AsP3 (R3m, rhombohedral)
functional: LDA
electronic DOS in a window of about ±0.4 eV centered on the Fermi energy: 0.207 states/eV per atom